Calculated properties

Formula, Symmetry, Case, Method, Lowest static mode wavenumber in the superlattice at 300 K from SCPH using a machine-learned force field [cm^-1], "Lowest cell-doubling ω_static (SCPH, 300 K, MLIP) [cm^-1]", "SCPH anharmonicity parameter σ at T = 300 K with quantum nuclear motion, using a machine-learning interatomic potential", MLIP-based SCPH lattice vibrational free energy at 300 K [meV atom⁻¹], SCPH stabilisation temperature with a machine-learned force field [K], "σ^A (300 K, SCPH, MLIP, no zero-point motion)"
Cd2SbAs2Cl, "C2/c, no. 15", temperature: 300, "PET-OMAD, anharmonic (SCPH), on a structure that the potential relaxed and DFT didn't", 19, 19, 0.26, -52.0, 0.0, 0.26